Simulation summary

crystal	symmetry	method	density of states within about 0.2 eV of the Fermi energy [states/eV per atom]
orthorhombic Nb4Mo3Ru	Pmmm, no. 47	r²SCAN	0.561